Calculated properties

crystal & system & theory & remark & quadrupole coupling C_Q of ¹⁷O [MHz] \\
\hline
amorphous InGaZnO4 & O atom (bonded to 2 In and 1 Ga; 3.09 Å from the defect) at interstitial H (charge -1; as H on metal; nearest metals Ga at 1.6 Å, Zn at 1.8 Å, Zn at 2.9 Å, Zn at 3.2 Å and Zn at 3.3 Å) & LAK on r2SCAN geometries & such values missed their lab check; a learned potential made the glass; the structure isn't a minimum in HSE06; usually not the lowest form at this charge & 5.75 \\